compound, symmetry, functional, static index of refraction (electronic only), electronic part of the relative permittivity (εel), RI at 589 nm, birefringence Δn at long wavelengths, birefringence Δn at 589 nm, direct optical absorption onset E_onset at 1 μm⁻¹ [eV]
rhenium hexafluoride (ReF6), Pnma, r2SCAN+rVV10 shifted to the HSE06 gap, 1.75, 3.06, 1.30, 0.054, 0.377, 1.83